Crystal, System, Functional, Remark, Harmonic wavenumber [cm-1]
clean Si(001)-(2×1) surface, "band of the bend of SiH bonded to two Si and Sn (the higher in wavenumber of 2 such; one mode per cell) at the reacting site after the step SiH4(g) → SiH3* + H* (at the two atoms of one dimer (bare Si and bare Sn)), A_cell = 2.4 nm²", rev-vdW-DF2, the product may have lower forms, 599